Simulation summary

## ZrTe₅ (zirconium pentatelluride) in Cmcm
r²SCAN+rVV10 results
ΔE_f: -0.57 eV atom⁻¹

## SnGe₁₃Si₂ in P3m1
DFT-HSE06 results
remark: doubtful: it includes the strain energy of another functional's geometry
ΔE_f: 0.04 eV atom⁻¹

## HfTiNi in Pnma
DFT (LDA) results
ΔE_f: -0.35 eV atom⁻¹

## SrCoF4 in Cmcm
DFT-PBEsol results
ΔE_f: -2.72 eV atom⁻¹

## Pt₂NiGa in P4/mmm
MS-B86bl results
ΔE_f: -0.50 eV atom⁻¹

## TaPd₂In in P4/mmm
AM05 results
remark: doubtful: it includes the strain energy of another functional's geometry
ΔE_f: -0.30 eV atom⁻¹

## Mg2Pt2Ga in Immm
rSCAN results
remark: doubtful: it includes the strain energy of another functional's geometry
ΔE_f: -0.84 eV atom⁻¹

## As₄S₂TeSeCl₄ in Cm
r²SCAN+D3(BJ) results
ΔE_f: -0.41 eV atom⁻¹